Simulation summary

Formula	Space group	System	Functional	Remark	Result
a-InGaZnO4 obtained at a quenching rate of 3 K ps⁻¹	-	O atom (bonded to 3 Ga; 2.80 Å from the defect) at an O vacancy holding one H (charge +1; as H on metal; the missing O was bonded to 2 Ga and 2 Zn; nearest metals Zn at 1.6 Å, Zn at 2.2 Å, Ga at 2.3 Å, Ga at 2.6 Å and Ga at 3.5 Å)	HSE06 on r2SCAN geometries	such values missed their lab check; a learned potential made the glass	NQCC C_Q for ¹⁷O 6.27 MHz
monoclinic HfO2	P21/c	interstitial N next to interstitial N, charge +2, at a 3-fold site of O, C1 symmetry, atom: one of the defect's two N, with 1 N, 1 O and 2 Hf as neighbours	r2SCAN	-	maximum eigenvalue of the atom's 3×3 on-site Hessian block (all other atoms frozen) 82.5 eV/Å²; on-site force constant along the intermediate principal axis (all other atoms fixed) 43.9 eV/Å²; smallest eigenvalue of the on-site force-constant matrix with all other atoms held fixed 12.7 eV/Å²
an adlayer of atomic Si on Rh(111)	-	1.01 nm² cell	optB88-vdW//rev-vdW-DF2	-	adsorbate formation energy averaged over the layer, 1.0 nm⁻², with chemical potentials set by SiH4(g) and H2(g) -1.37 eV; adsorbate formation energy averaged over the layer, 4.0 nm⁻², with chemical potentials set by SiH4(g) and H2(g) -1.35 eV; adsorbate formation energy averaged over the layer, 6.0 nm⁻², with chemical potentials set by SiH4(g) and H2(g) -1.31 eV; adsorbate formation energy averaged over the layer, 7.9 nm⁻², with chemical potentials set by SiH4(g) and H2(g) -1.29 eV; adsorbate formation energy averaged over the layer, 9.9 nm⁻², with chemical potentials set by SiH4(g) and H2(g) -1.19 eV; adsorbate formation energy averaged over the layer, 11.9 nm⁻², with chemical potentials set by SiH4(g) and H2(g) -1.05 eV
Ir_6 cluster on α-cristobalite SiO2(101) (4.9 NH2/nm²)	-	unreacted with the surface	r2SCAN+rVV10	this method missed its lab check; may include a change of the surface itself; the program warned about an electronic state; the surface is metastable, as it has a lower form	energy of the heaped or upright form less the flat-lying form -2.13 eV
the reaction CH3CHCHC* → CH2CHCHC* + H* on Ru(10-11)	-	-	harmonic transition-state theory on r2SCAN+rVV10//rev-vdW-DF2	the same calculation in rev-vdW-DF2 missed its lab check on barriers	log10 k_fwd (s⁻¹) at 200 °C 10.7; log10 k_fwd (s⁻¹) at 300 °C 11.0; log10 k_fwd (s⁻¹) at 400 °C 11.2; log10 k_b (s⁻¹ per site, unit coverages) at 300 °C 4.1
product complex of the gas-phase ligand exchange Nb((CH3)3CN)(N(CH3)2)3 + AlCl3 → Nb((CH3)3CN)(N(CH3)2)2Cl + Al(N(CH3)2)Cl2	-	singlet	ωB97X-D3(BJ)	-	Al-N bond distance (bond that forms during the reaction) 1.89 Å; Al-N Mayer bond order (bond formed by the reaction) 0.74
fluorinated anatase TiO2(101) with an F coverage of 10.3 nm⁻²	-	reaction Ti(acac)* + F* + Sn(acac)2(g) → Ti(acac)2* + SnF(acac)(g) at a top Ti atom (originally bonded to 4 O and 2 F), 1.16 nm² cell	RPBE//r2SCAN+rVV10	not checked against measurements; crowded by its periodic images	ΔE_uptake of the ligand 0.73 eV
reaction MoOCl4(g) + 3 CH3OH(g) → Mo(s) + 3 HCHO(g) + 4 HCl(g) + H2O(g)	-	-	CCSD(T) with measured sublimation enthalpies	-	Δ_rH(298 K) 1.99 eV